Computed values

With PBEsol+DMFT, we obtain for the point defect S_Te in VPt2Se4Te2 (C2/m) (1/6 substitution) a largest local d moment surviving at long times in the paramagnet of 2.143 Bohr magnetons and a maximum instantaneous local moment of a d shell of 2.557 Bohr magnetons.
With HSE06 hybrid DFT, we obtain for a neutral N interstitial in Mg2Sc6C (Fm-3m) (36-atom cell, from the pure elements) (remark: doubtful: it includes the strain energy of another functional's geometry) a defect formation energy of -4.2 eV.
Calculations on MgScCu2 intermetallic (P63/mmc) with DFT-LDA yield a calculated bandgap of 0.0 eV.
With MACE-MPA-0 (machine-learned potential), we obtain for ZnSnSbBi (R3m) a lowest optical-branch frequency at the BZ center (negative for an imaginary mode) of 18.30 cm⁻¹.
With DFT-LDA, we obtain for a (110)-oriented surface of TiPd2Zn3 intermetallic (P4mm) (d_slab = 4.5 Å) a net magnetization of 0.1 μB/atom.
With r2SCAN meta-GGA, we obtain for Sn3Ge2Si7 (P3m1) a unit-cell parameter a of 4.075 Å and a unit cell dimension c of 20.02 Å.
With MS0, we obtain for barium iron tantalum oxide (Ba3FeTa2O9) (P-3m1) a N(E) within ~0.4 eV of E_F of 0.211 states/eV per atom, a spin polarization near the Fermi level of -99.98 % and a largest atomic spin magnetic moment of 3.765 Bohr magnetons.
With GGA-PBEsol, we obtain for a (100)-oriented surface of TiPd2Au4 intermetallic (C2/m) (d_slab = 9.0 Å) a surface energy per unit area of 1.6 J m⁻².
With HSE06 hybrid DFT, we obtain for MnFe2Si (Fm-3m) (remark: doubtful: the result may owe much to the strain of another method's geometry) a N(E) within ~0.4 eV of E_F of 0.617 states/eV per atom, a spin polarization near the Fermi level of -51.13 % and a largest atomic spin magnetic moment of 2.945 Bohr magnetons.
With PET-OMat-S (machine-learned potential), we obtain for the point defect K_Ca in calcium thioaluminate (I422) (1/4 substitution) a substitutional energy of 1.9 eV.
With GGA-PBEsol, we obtain for the point defect Ga_Sn in platinum tin silicide (Pt2SnSi2) (P63/mmc) (1/8 substitution) a substitutional energy of -0.2 eV.
Calculations on a (001)-oriented surface of Au5Zn2Al2 intermetallic (C2/m) (d_slab = 5.2 Å) with r2SCAN meta-GGA (remark: doubtful) yield a WF of 4.6 eV.